{"formula": "LaHfAu2Ga2 intermetallic", "sg": "P-6m2, No. 187", "case": "(11-20) slab, 6.7 Å thin film", "xc": "PBEsol", "average DOS within approximately ±0.2 eV of the Fermi level [states/eV per atom]": 0.870}
{"formula": "VAu3 intermetallic", "sg": "P63/mmc, No. 194", "case": "(0001) slab, 4.6 Å thin film", "xc": "MS-PBEl", "remark": "not the ground state", "average DOS within approximately ±0.2 eV of the Fermi level [states/eV per atom]": 0.911, "DOS spin polarization near EF [%]": 61.77, "maximum site-projected spin moment [Bohr magnetons]": 2.524}
{"formula": "CoCu3Al4 intermetallic", "sg": "P4/mmm, No. 123", "case": "(110) slab, 8.2 Å thin film", "xc": "HSE06", "average DOS within approximately ±0.2 eV of the Fermi level [states/eV per atom]": 0.207, "DOS spin polarization near EF [%]": -10.84, "maximum site-projected spin moment [Bohr magnetons]": 1.597}
{"formula": "PtAuAg2 intermetallic", "sg": "C2/m, No. 12", "case": "(010) slab, 4.2 Å thin film", "xc": "PBEsol", "remark": "doubtful", "average DOS within approximately ±0.2 eV of the Fermi level [states/eV per atom]": 0.517}
{"formula": "columbium (Nb)", "sg": "Cccm, No. 66", "case": "(001) slab, 4.8 Å thin film", "xc": "PBEsol", "average DOS within approximately ±0.2 eV of the Fermi level [states/eV per atom]": 1.416}
{"formula": "MnCoSn4 intermetallic", "sg": "I422, No. 97", "case": "(100) slab, 12.9 Å thin film", "xc": "PBEsol", "average DOS within approximately ±0.2 eV of the Fermi level [states/eV per atom]": 0.605, "DOS spin polarization near EF [%]": -23.69, "maximum site-projected spin moment [Bohr magnetons]": 3.171}
{"formula": "RuCoNi2", "sg": "R-3m", "case": "(11-20) surface, 3.8 Å film", "xc": "PBEsol", "average DOS within approximately ±0.2 eV of the Fermi level [states/eV per atom]": 1.666, "DOS spin polarization near EF [%]": -52.33, "maximum site-projected spin moment [Bohr magnetons]": 1.947}
{"formula": "zirconium indium nitride (Zr4In2N)", "sg": "I41/amd, No. 141", "case": "(110) slab, 7.8 Å thin film", "xc": "HSE06", "average DOS within approximately ±0.2 eV of the Fermi level [states/eV per atom]": 0.576}